Simulation summary

Calculations on VAgF₆ (#132) with r2SCAN (remark: elastically unstable) yield an elastic constant (C11) of 61.7 GPa, an elastic constant (C12) of 41.5 GPa, an elastic constant (C13) of 32.7 GPa, an elastic constant (C33) of 61.2 GPa, an elastic constant (C44) of -1.9 GPa and an elastic constant (C66) of 4.7 GPa.
With r²SCAN+rVV10, we obtain for ThCu₂Ba₂Se₅ (#12) an elastic constant (C46) of 4.3 GPa.
With r2SCAN, we obtain for Ca4AlP (P2/c) an elastic constant (C11) of 54.5 GPa, an elastic constant (C12) of 14.7 GPa, an elastic constant (C13) of 18.2 GPa, an elastic constant (C22) of 45.6 GPa, an elastic constant (C23) of 13.7 GPa and an elastic constant (C33) of 58.3 GPa.
Calculations on BaLaMg4Pt2 (Amm2) with r2SCAN yield an elastic constant (C11) of 78.6 GPa, an elastic constant (C12) of 49.8 GPa, an elastic constant (C13) of 24.2 GPa, an elastic constant (C22) of 79.7 GPa, an elastic constant (C23) of 39.9 GPa and an elastic constant (C33) of 73.2 GPa.